Computed values

BeCd6Se5Te2 [R3m] was studied in PET-MAD-S 1.6 (machine-learned potential), where its Hill shear modulus equals 16.21 GPa, its E_VRH equals 43.58 GPa, its c11 equals 69.75 GPa, its c12 equals 34.54 GPa, its c13 equals 32.18 GPa and its c33 equals 84.00 GPa.
Zn4S3Te [R3m] (at a pressure of 2 GPa) was studied in Stillinger-Weber (force field), where its atomic volume equals 21.8 Å³/atom.
Within N12, AuFeClBr3 [P1] is found to have a magnetization M of 0.00 μB per atom.
Within LDA (VWN), VZrS2Se2 [P-3m1] (remark: doubtful: the average over energy may be far from the value at the Fermi level itself, and can even change the other way) is found to have an average DOS within approximately ±0.2 eV of the Fermi level of 0.381 states/eV per atom and a spin polarization P close to the Fermi level of 32.38 %.
titanium palladium sulfide (TiPdS2) [P-6m2] was studied in HSE, where its average DOS within approximately ±0.2 eV of the Fermi level equals 0.711 states/eV per atom, its mean Fermi speed equals 2.719 10⁵ m/s, its Hill shear modulus equals 32.80 GPa, its E_VRH equals 88.57 GPa, its c11 equals 120.0 GPa and its c12 equals 59.21 GPa.
MoW2Se3Te3 [P3m1] was studied in r2SCAN+rVV10, where its a equals 3.426 Å, its lattice parameter c equals 20.63 Å, its density equals 8.578 g/cm3 and its average nearest-neighbor distance ⟨d_NN⟩ equals 2.631 Å.
Within PET-OMat-S (machine-learned potential), niobium molybdenum nitride (Nb2Mo3N5) [P-6m2] is found to have an atomic volume of 10.5 Å³/atom.
the Ag-Mg compound Ag5Mg3 [C2/m] was studied in HSE03, where its average DOS within approximately ±0.2 eV of the Fermi level equals 0.264 states/eV per atom.
Within vdW-DF-C09, Ti2MoSe2Te4 [P3m1] is found to have an average DOS within approximately ±0.2 eV of the Fermi level of 0.544 states/eV per atom.
Within GGA-PBEsol, Ti2Co2SiGe [Pmc2_1] (ordering with Pmc21 symmetry, 25% of pairs unlike) is found to have an E_f of -0.79 eV per atom.
the Ti-Pd-Au compound Ti4Pd3Au [Pm] was studied in r2SCAN+D3(BJ)-ATM, where its E_f equals -0.50 eV per atom.
magnesium zinc cadmium oxide (Mg4ZnCdO6) [C2] (uniaxial [010] strain of +1%) was studied in r²SCAN, where its average electron effective mass equals 0.31 m₀.